Within r2SCAN, LuTi₂Ir₂ [Fmmm, #69] is found to have an atomic volume of 18.8 A^3/atom.

Within SevenNet-l3i5+D3(BJ) (machine-learned potential), Y₄N₂Br₅Cl [Cm, #8] is found to have an atomic volume of 24.6 A^3/atom.

Within HSE06, Co₂V₂O₇(010) surface [C2/m, #12] (8.5 Å film) is found to have a CBM depth below vacuum of 3.84 eV.

Within PBEsol, Sr₂PdGa₁₀(101) surface [I4/mmm, #139] (4.3 Å film) is found to have a calculated VBM–CBM gap of 0.00 eV.

Sc₆Au₅Ag [Cmmm, #65] was studied in r2SCAN, where its density of electronic states g(E) within roughly 0.4 eV on either side of the Fermi level equals 0.710 states/eV per atom.

TlHClBr [Cm] was studied in PET-OMAD-S (machine-learned potential) (remark: without LO-TO splitting), where its highest-frequency Γ mode without LO–TO splitting equals 1557 1/cm.

A (100) film of V5GaAl2 (about 9 Å thick ({110} on the underlying tetragonal axes), with In for the outermost Al) was studied in PBEsol, where its electron work function equals 4.48 eV.

A sheet of β-As2Te3 [R-3m] (1 layer) was studied in PBEsol+D3, where its m_e* equals 0.06 m0.

Neutral antisite Ga on the Al sublattice (site 1 of 3) in In₂Ga₂Al₃N₇ [Cm, #8] (28-atom cell, from the pure elements) was studied in LDA (remark: doubtful: it includes the strain energy of another functional's geometry), where its ΔE_f equals 1.88 eV.

Within PBEsol, a Rh atom occupying an Ir lattice site in SrIr₂O₆ [P-31m, #162] (1 in 6) is found to have a density of electronic states g(E) within roughly 0.4 eV on either side of the Fermi level of 0.686 states/eV per atom, a spin polarization near the Fermi level of 3.19 % and a maximum site-projected spin moment of 0.561 Bohr magnetons.

Within r2SCAN, Nb₁₄B₁₃S [C2, #5] is found to have a lattice parameter along the a axis of 11.82 Å, a b of 8.765 Å and a lattice parameter c of 7.359 Å.

Neutral antisite Ru on the Al sublattice in TiRu₃Al₂ [P4/mmm, #123] (24-atom cell) was studied in HSE06, where its density of electronic states g(E) within roughly 0.4 eV on either side of the Fermi level equals 0.384 states/eV per atom.

Within LDA, YAgSSe(0001) surface [R-3m, #166] (10.9 Å film) is found to have a CBM depth below vacuum of 4.92 eV.

Within AM05, neutral antisite Zr on the Rh sublattice in ZrRhAs [F-43m, #216] (24-atom cell) (remark: doubtful: the moment doesn't fit the electron count, so bands are partly filled on this k-mesh) is found to have a calculated HOMO-LUMO energy gap ΔE_HL of 0.000 eV.

Ga substituting for Co (next to 12 Co) in Co7Al [Fm-3m] (1 in 28) was studied in PET-OMat-S (machine-learned potential), where its substitution energy E_sub equals -0.57 eV.

Cd substituting for Ge (site 2 of 3) in CaGeO3 wollastonite [P-1] (1 in 6) was studied in MACE-MPA-0 (machine-learned potential), where its substitution energy E_sub equals 5.98 eV.

A neutral vacancy on the Sc sublattice in ScCuB [Cmcm, #63] (30-atom cell) was studied in MS-B86bl, where its density of electronic states g(E) within roughly 0.4 eV on either side of the Fermi level equals 0.397 states/eV per atom.

Within PBEsol, Sc₅SbSe₅ [C2/m, #12] (remark: without LO-TO splitting) is found to have a highest-frequency Γ mode without LO–TO splitting of 308 1/cm.

A Mn atom occupying a Ni lattice site (8-fold site) in Y₂Ni₃TiGe₄ [P-4m2, #115] (1 in 12) was studied in vdW-DF2, where its density of electronic states g(E) within roughly 0.4 eV on either side of the Fermi level equals 0.555 states/eV per atom.

Pt₈Ag(0001) surface [P-31m, #162] (13.6 Å film) was studied in PBEsol, where its surface formation energy equals 1.75 J/m2.

Within HSE06, Ti₈Ag₄Al₁₉Fe [I4/mmm, #139] is found to have a density of electronic states g(E) within roughly 0.4 eV on either side of the Fermi level of 0.317 states/eV per atom, a spin polarization near the Fermi level of 2.60 % and a maximum site-projected spin moment of 2.931 Bohr magnetons.

A neutral vacancy on the O sublattice in RuCoPbO₆ [P312, #149] (27-atom cell) was studied in PBEsol+DMFT, where its largest lasting magnetic moment of any d shell in the paramagnetic regime equals 1.468 Bohr magnetons and its largest instantaneous d-shell moment m_inst equals 2.131 Bohr magnetons.

MgCd₂Zn₂S₅ [Imm2, #44] was studied in r2SCAN, where its hole effective mass (harmonic mean over directions) equals 0.543 m0.

Within AM05, a neutral vacancy on the Al sublattice (next to 1 P and 3 Sb) in InAl₃P₃Sb [R3m, #160] (32-atom cell) is found to have a maximum site-projected spin moment of 0.210 Bohr magnetons.